r2SCAN run on 4H-silicon carbide, migration of the nitrogen interstitial, path: the lowest for long-range travel within one plane, charge 0 (remark: a rival form or path lies close; the supercell may bias an open shell's anisotropy; not checked against measurements) finished: lowest principal value of the saddle's elastic dipole less the ground state's orientation average (positive if it expands the crystal) = -8.8 eV, middle principal value of the saddle's elastic dipole less the ground state's orientation average (positive if it expands the crystal) = -7.4 eV, highest principal value of the saddle's elastic dipole less the ground state's orientation average (positive if it expands the crystal) = 12.5 eV
PBEsol run on face-centered cubic rhodium, migration of the Ta_Rh–V_Rh pair, path: the lowest for long-range travel (remark: a rival form or path lies close; this method missed its lab check) finished: lowest principal value of the saddle's elastic dipole less the ground state's orientation average (positive if it expands the crystal) = -1.8 eV, middle principal value of the saddle's elastic dipole less the ground state's orientation average (positive if it expands the crystal) = 2.9 eV, highest principal value of the saddle's elastic dipole less the ground state's orientation average (positive if it expands the crystal) = 14.5 eV
HSE06 run on InGaZnO4 (P2/m), Li migration by the interstitial mechanism, with its cations ordered, path: the lowest for long-range travel along one line, charge +1 (remark: a rival form or path lies close; not checked against measurements) finished: lowest principal value of the saddle's elastic dipole less the ground state's orientation average (positive if it expands the crystal) = -1.6 eV, middle principal value of the saddle's elastic dipole less the ground state's orientation average (positive if it expands the crystal) = 3.9 eV, highest principal value of the saddle's elastic dipole less the ground state's orientation average (positive if it expands the crystal) = 5.6 eV
r2SCAN run on hexagonal close-packed ruthenium, migration of the carbon interstitial, path: the lowest for long-range travel along one line (remark: a rival form or path lies close; the same calculation in PBEsol missed its lab check) finished: lowest principal value of the saddle's elastic dipole less the ground state's orientation average (positive if it expands the crystal) = -9.7 eV, middle principal value of the saddle's elastic dipole less the ground state's orientation average (positive if it expands the crystal) = 10.5 eV, highest principal value of the saddle's elastic dipole less the ground state's orientation average (positive if it expands the crystal) = 10.5 eV
HSE06 run on wurtzite zinc oxide (P63mc, No. 186), migration of the In_Zn–V_Zn pair, path: the lowest for long-range travel within one plane, charge -1 (remark: a rival form or path lies close; not checked against measurements) finished: lowest principal value of the saddle's elastic dipole less the ground state's orientation average (positive if it expands the crystal) = -1.8 eV, middle principal value of the saddle's elastic dipole less the ground state's orientation average (positive if it expands the crystal) = 1.3 eV, highest principal value of the saddle's elastic dipole less the ground state's orientation average (positive if it expands the crystal) = 6.1 eV
RPBE run on body-centered cubic tungsten, V_W migration, path: a nearest-neighbour hop (remark: the same calculation in PBEsol missed its lab check) finished: lowest principal value of the saddle's elastic dipole less the ground state's orientation average (positive if it expands the crystal) = -4.4 eV, middle principal value of the saddle's elastic dipole less the ground state's orientation average (positive if it expands the crystal) = 4.3 eV, highest principal value of the saddle's elastic dipole less the ground state's orientation average (positive if it expands the crystal) = 4.3 eV
PBEsol run on ZB gallium arsenide, migration of the hydrogen interstitial, path: the lowest for long-range travel, charge -1 (remark: the same calculation in r2SCAN missed its lab check) finished: lowest principal value of the saddle's elastic dipole less the ground state's orientation average (positive if it expands the crystal) = -4.8 eV, middle principal value of the saddle's elastic dipole less the ground state's orientation average (positive if it expands the crystal) = -3.6 eV, highest principal value of the saddle's elastic dipole less the ground state's orientation average (positive if it expands the crystal) = 9.4 eV
PBEsol run on rock salt titanium nitride, migration of the Nb_Ti–V_Ti pair, path: the lowest for long-range travel (remark: not checked against measurements) finished: lowest principal value of the saddle's elastic dipole less the ground state's orientation average (positive if it expands the crystal) = -4.8 eV, middle principal value of the saddle's elastic dipole less the ground state's orientation average (positive if it expands the crystal) = 4.7 eV, highest principal value of the saddle's elastic dipole less the ground state's orientation average (positive if it expands the crystal) = 30.7 eV
r2SCAN run on molybdenum (Im-3m, No. 229), migration of the Cu_Mo–V_Mo pair, path: the lowest for long-range travel (remark: the same calculation in PBEsol missed its lab check) finished: lowest principal value of the saddle's elastic dipole less the ground state's orientation average (positive if it expands the crystal) = -4.5 eV, middle principal value of the saddle's elastic dipole less the ground state's orientation average (positive if it expands the crystal) = 0.5 eV, highest principal value of the saddle's elastic dipole less the ground state's orientation average (positive if it expands the crystal) = 2.2 eV
PBEsol run on zinc blende SiGe, migration of the sodium interstitial, an ordered alloy, path: the lowest for long-range travel, charge +1 (remark: not checked against measurements) finished: lowest principal value of the saddle's elastic dipole less the ground state's orientation average (positive if it expands the crystal) = -4.3 eV, middle principal value of the saddle's elastic dipole less the ground state's orientation average (positive if it expands the crystal) = 5.0 eV, highest principal value of the saddle's elastic dipole less the ground state's orientation average (positive if it expands the crystal) = 5.0 eV
r2SCAN run on HfZrO4 (Pc), B migration by the interstitial mechanism, an ordered alloy, path: the lowest for long-range travel along one line, charge +3 (remark: a rival form or path lies close; not checked against measurements) finished: lowest principal value of the saddle's elastic dipole less the ground state's orientation average (positive if it expands the crystal) = -8.6 eV, middle principal value of the saddle's elastic dipole less the ground state's orientation average (positive if it expands the crystal) = -2.1 eV, highest principal value of the saddle's elastic dipole less the ground state's orientation average (positive if it expands the crystal) = 5.9 eV
HSE06 run on wurtzite GaN (P63mc), Be migration by the interstitial mechanism, path: the lowest for long-range travel within one plane, charge +2 (remark: a rival form or path lies close; not checked against measurements) finished: lowest principal value of the saddle's elastic dipole less the ground state's orientation average (positive if it expands the crystal) = -1.5 eV, middle principal value of the saddle's elastic dipole less the ground state's orientation average (positive if it expands the crystal) = -1.5 eV, highest principal value of the saddle's elastic dipole less the ground state's orientation average (positive if it expands the crystal) = 0.6 eV